Computed values

Ga4N3As in Pmm2
functional: HSEsol
density of states within about 0.2 eV of the Fermi energy: 0.041 states/eV per atom

C₄HfMoSi₂ in P3m1, trigonal, -1% isotropic strain within the (0001) plane
functional: DFT (r2SCAN)
remark: doubtful: the average over energy may be far from the value at the Fermi level itself, and can even change the other way
density of states within about 0.2 eV of the Fermi energy: 0.391 states/eV per atom